DFT results

1. amorphous Si64N21H8O7 at 2.140 g/cm³: r²SCAN+rVV10 (remark: a learned potential made the glass) harmonic heat capacity (100 K) 0.269 J/(g K), harmonic heat capacity (150 K) 0.437 J/(g K), harmonic heat capacity (200 K) 0.572 J/(g K), harmonic heat capacity (250 K) 0.676 J/(g K), harmonic heat capacity (300 K) 0.757 J/(g K), harmonic heat capacity (400 K) 0.867 J/(g K)
2. non-crystalline iron-cobalt-tungsten-boron (61 at.% Fe, 19 at.% Co, 5 at.% W and 15 at.% B): DFT (r2SCAN) (remark: a learned potential made the glass) harmonic heat capacity (100 K) 0.213 J/(g K), harmonic heat capacity (150 K) 0.295 J/(g K), harmonic heat capacity (200 K) 0.342 J/(g K), harmonic heat capacity (250 K) 0.372 J/(g K), harmonic heat capacity (300 K) 0.390 J/(g K), harmonic heat capacity (400 K) 0.412 J/(g K)
3. B$_{0.529}$N$_{0.471}$:H glass (15 at.% H, 2.411 g/cc): r²SCAN+rVV10 (remark: a learned potential made the glass) harmonic heat capacity (500 K) 1.46 J/(g K), harmonic heat capacity (600 K) 1.64 J/(g K)
4. non-crystalline tungsten-silicon (76 at.% W and 24 at.% Si): DFT (r2SCAN) (remark: a learned potential made the glass) harmonic heat capacity (100 K) 0.104 J/(g K), harmonic heat capacity (150 K) 0.130 J/(g K), harmonic heat capacity (200 K) 0.144 J/(g K), harmonic heat capacity (250 K) 0.152 J/(g K), harmonic heat capacity (300 K) 0.157 J/(g K), harmonic heat capacity (400 K) 0.162 J/(g K)